At the rev-vdW-DF2 level, surface-bound CH2CCHCCH on aluminum-terminated NiAl(100) shows a shortest interfacial C–Al bond, adsorbate C to surface Al of 1.99 Å, a longest intra-adsorbate C-H bond length of 1.11 Å and a largest C-C bond length inside the adsorbate of 1.48 Å.